optB88-vdW//rev-vdW-DF2 gives Al(C2H5)2(EtCp) adsorbed on Al/Ni-terminated NiAl(110) (remark: the same calculation in rev-vdW-DF2 missed its lab check; a bond is so stretched that an adsorbate may be little more than its pieces; some starts fell apart, so it may be short-lived) an adsorption energy (negative if bound) of -1.34 eV and a formation energy (against Al(s), CH4(g) and H2(g)) of 8.16 eV.
TASK gives O vacancy decorated with 2 H atoms near the amorphous HfO2/amorphous In3GaZn2O8 interface (6.4 Å into the amorphous In3GaZn2O8 from interface 1) (remark: one site in one model; shallow levels aren't counted; the passivant doesn't stay bonded at the defect) a stable charge with the Fermi level at the VBM of amorphous In3GaZn2O8 of 4 e and a stable charge with the Fermi level at the CBM of amorphous In3GaZn2O8 of 2 e.
transition-state theory on rev-vdW-DF2//r2SCAN+rVV10 (no better than guessing on published processes) gives the initial uptake of bis(cyclopentadienyl)dimethylhafnium after the inhibitor 3-hexyne (100 Pa; a layer with a one-molecule gap in each cell wherever it stays) on clean tungsten (110) versus OH-terminated amorphous SiO2 (4.1 OH/nm²) (precursor at 10 Pa) (remark: this method missed its lab check on sticking probabilities; first steps on ideal surfaces, not a film's selectivity; one patch of a glass that a learned potential made; the limits are for a further step that takes 1 s or no time; the slab has a lower form; this approach missed its lab check on selectivity; uptake on W(110) is rough) a lower limit of log10 of the uptake rate on W(110) over that on SiO2 (350 °C) of -25.6 and a upper limit of log10 of the uptake rate on W(110) over that on SiO2 (350 °C) of -23.5.
r2SCAN on r2SCAN+rVV10 geometries predicts that an unsupported (100) nanosheet comprising 8 cationic layers of t-HfO2 (P42/nmc) (indexed on a 3.6 × 3.6 × 5.2 Å cell, with 1 HF taken up on each face per 37 Å² cell) (remark: not checked against measurements; it may have no barrier to the lower form; only metastable) has a surface energy (mean of both faces, relative to the crystal and free HF at 0 K) of 0.5 J/m2 and an energy relative to the bulk monoclinic (P21/c) phase and free HF at 0 K of 282.4 meV per cation.
r2SCAN+rVV10 gives dicobalt hexacarbonyl tert-butylacetylene adsorbed on bare Mo(110) (coverage 0.65 per nm², intact) (remark: partly dissociated, with a bond stretched by over 18%) a net Bader charge on the adsorbate of -4.99 e and a work function change on adsorption of 0.00 eV.
transition-state theory on r2SCAN-D4//PBE0-D3(BJ) predicts that the gas-phase reaction InEt3 + H2S → InEt2(SH) + C2H6 (remark: not checked against measurements; the barrier from the reactants' complex may be much higher) has a log10 of the rate per molecule in s⁻¹ under 100 Pa of the co-reactant (200 °C) of 0.9, a log10 of the rate per molecule in s⁻¹ under 100 Pa of the co-reactant (300 °C) of 1.1 and a log10 of the rate per molecule in s⁻¹ under 100 Pa of the co-reactant (400 °C) of 1.3.
PBEsol gives a missing Co atom (v_Co) in fluorite-type cobalt disilicide (remark: not checked against measurements) an isotropic principal value of the elastic dipole (positive if it expands the crystal) of -5.3 eV.
ωB97M-V/C-PCM//B3LYP-D4 predicts that the wet-etch step in which HF and H3O⁺ in water jointly break the Sc-O bond of the Sc2O3 cluster model Sc(OH)2(H2O)-OSc(OH)2(H2O) (3 further explicit waters, etchant at 1 mol/L, its parts already together, a path on which the metal first binds the new group) (remark: this method missed its lab check; the change with temperature is unreliable; the metal has fewer neighbors than in many solids, so may react far more easily than its film; the metal may hold too few waters; ωB97M-V's barriers on metals are below measured ones; forms with a further bridge, which can be much lower, were left out) has a log10 of the Eyring rate per bond in s⁻¹ (80 °C, 1 mol/L of preassociated etchant) of 2.2.